Simulation summary

- TaWIrNi5 (Amm2): HSE06 hybrid DFT E_form -0.19 eV per atom
- cubic PuGe3 (Pm-3m): MACE-MPA-0 (machine-learned potential) (remark: not the ground state) E_form -0.43 eV per atom
- tetragonal Ag2ScO4 (I4_1/a): DFT (PBEsol) E_form -1.30 eV per atom
- tetragonal Co4MoTi5 (P4/mmm): MACE-MPA-0 (machine-learned potential) E_form -0.33 eV per atom
- monoclinic SnAg2BaSSe3 (Cm): r2SCAN-L E_form -0.84 eV per atom
- orthorhombic Al3PAs2 (Immm): HSE06 hybrid DFT E_form -0.31 eV per atom
- Sn3Si5 (Pmm2): vdW-DF3-opt1 (remark: doubtful: it includes the strain energy of another functional's geometry) E_form 0.15 eV per atom
- orthorhombic ordered Cd0.25Hg0.75Te (Amm2): optB88-vdW (remark: doubtful: it includes the strain energy of another functional's geometry) E_form -0.15 eV per atom
- tetragonal In2Sr3O5Se (P4/mmm): SevenNet-0 (machine-learned potential) E_form -2.05 eV per atom
- rhombohedral CO2 (carbon dioxide) (R-3c): optB86b-vdW (remark: doubtful: it includes the strain energy of another functional's geometry) E_form -1.37 eV per atom
- Ti6Zn2C (Fm-3m): MACE-MPA-0 (machine-learned potential) E_form -0.32 eV per atom
- trigonal Zr2NbSiC4 (P3m1): HSE06 hybrid DFT (remark: doubtful: it includes the strain energy of another functional's geometry) E_form -0.08 eV per atom